Simulation summary

- α-cristobalite SiO2(101) with 4.9 single silanols per nm², reaction O-Hf(OMe)3* + H2O + H2O → O-Hf(OH)(OMe)2* + MeOH + H2O (co-reactant's ligand exchange; following O-H* + Hf(OMe)4 → O-Hf(OMe)3* + MeOH; the grafted Hf is bonded to one O and one OH of the surface), 1.63 nm² cell: RPBE//r2SCAN+rVV10 (remark: not checked against measurements) E_coads of both molecules before reaction, negative = bound -0.62 eV, reaction energy ΔE, separated reactants → separated products -0.08 eV, ΔE_rxn from the separated reactants to the adsorbed products, prior to desorption -0.54 eV, E_des (both gaseous products together) 0.46 eV